First-principles data

r2SCAN run on Pr2MgNi2 (space group P4/mbm) finished: F_vib(50 K) = 21 meV per atom, F_vib(100 K) = 15 meV per atom, F_vib(200 K) = -12 meV per atom, F_vib(298 K) = -50 meV per atom, F_vib(600 K) = -210 meV per atom, F_vib(1000 K) = -483 meV per atom
r2SCAN + spin-orbit coupling run on Sb4Te3Se3 (space group Cm), positive charge carriers (holes) (remark: The undoped crystal's own electrons and holes change the coefficient by 10 μV/K or more up to 10¹⁸ per cm³ at 300 K, up to 10¹⁹ at 600 K and up to 10²⁰ at 900 K, and the second set's often at heavier doping and lower temperature too. Those values hang on the gap, and on giving electrons and holes the same relaxation time. r2SCAN usually makes a gap too narrow. HSE06 gives these bands a gap of 0.06 eV) finished: peak thermoelectric power factor per relaxation time at 300 K = 19 ×10¹⁰ W/(m K² s), peak thermoelectric power factor per relaxation time at 600 K = 42 ×10¹⁰ W/(m K² s), peak thermoelectric power factor per relaxation time at 900 K = 58 ×10¹⁰ W/(m K² s)